crystal & symmetry & method & result \\
\hline
monoclinic C$_{6}$H$_{3}$N$_{3}$O$_{2}$S & P2$_{1}$/c, monoclinic & r²SCAN+rVV10 & occupation n_2p per N atom 3.0; barycentre of the filled part of the N 2p band referenced to the valence band edge E$_{v}$ -4.21 eV; occupation n_3p per S atom 3.1; barycentre of the filled part of the S 3p band referenced to the valence band edge E$_{v}$ -3.65 eV \\
monoclinic PdCu$_{2}$F$_{6}$ & C2/c, monoclinic & DFT (r2SCAN) & formation energy from the elements -1.6 eV per atom \\
tetragonal ordered Ta$_{0.5}$Nb$_{0.5}$Mo & P4/mmm, tetragonal & DFT (r2SCAN) & plasma frequency 8.18 eV; root-mean-square Fermi velocity 8.91 ×10⁵ m/s; λ × ρ$_{0}$ 6.79 ×10⁻¹⁶ Ω m²; lowest plasma frequency ω$_{p}$ 8.12 eV; highest plasma frequency ω$_{p}$ in any direction 8.29 eV; ρ$_{0λ}$ along the best axis 6.64 ×10⁻¹⁶ Ω m² \\
monoclinic MnGe$_{2}$F$_{6}$ & C2/c, monoclinic & hybrid DFT (HSE06) & calculated band gap E$_{g}$ 5.1 eV \\
orthorhombic GaNi$_{5}$La$_{12}$ & Immm, orthorhombic & DFT (r2SCAN) & occupation n_5d per La atom 2.3; mean energy of the filled lanthanum 5d states measured from the Fermi level -1.52 eV; occupation n_4f per La atom 0.2; mean energy of the filled lanthanum 4f states measured from the Fermi level -1.37 eV; occupation n_3d per Ni atom 8.8; mean energy of the filled nickel 3d states measured from the Fermi level -2.17 eV \\
triclinic Np$_{2}$NaCl$_{8}$ & P$\bar{1}$, triclinic & r²SCAN+rVV10 & formation energy from the elements -2.3 eV per atom \\
triclinic FeMgP$_{2}$O$_{7}$ & P$\bar{1}$, triclinic & r²SCAN+U & net magnetization 0.0 μB per atom \\
tetragonal BiBaS$_{2}$F & P4/nmm, tetragonal & hybrid DFT (HSE06) & calculated band gap E$_{g}$ 1.3 eV \\
monoclinic InZn$_{2}$TeO$_{6}$ & C2/c, monoclinic & hybrid DFT (HSE06) & max abs(m) in O atomic spheres 0.12 Bohr magnetons; max abs(m) in Te atomic spheres 0.11 Bohr magnetons \\
cubic MoVNbTi & F$\bar{4}$3m, cubic & DFT (r2SCAN) & G-modulus 58.1 GPa; Young's modulus E 156 GPa; Poisson's ratio (μ) 0.34; D$_{calc}$ 7.36 g/cc; bulk modulus of elasticity 165 GPa; universal anisotropy 0.33 \\
monoclinic Cd$_{2}$Na$_{4}$Si$_{3}$O$_{10}$ & C2/c, monoclinic & DFT (r2SCAN) & occupation n_4d per Cd atom 9.9; barycentre of the filled part of the Cd 4d band referenced to the valence band edge E$_{v}$ -6.10 eV; occupation n_3p per Si atom 0.9; barycentre of the filled part of the Si 3p band referenced to the valence band edge E$_{v}$ -3.87 eV; occupation n_2p per O atom 5.2; barycentre of the filled part of the O 2p band referenced to the valence band edge E$_{v}$ -2.25 eV \\
triclinic bikitaite (LiAlSi$_{2}$O$_{6}$·H$_{2}$O) & - & GW (G₀W₀@r²SCAN) & calculated minimum direct energy gap 8.81 eV; QP renormalization factor Z$_{VBM}$ 0.82; QP renormalization factor Z$_{CBM}$ 0.88 \\